r2SCAN+rVV10 run on In2Te in P-3m1, #164 finished: shear modulus μ = 12 GPa, Young's modulus = 31 GPa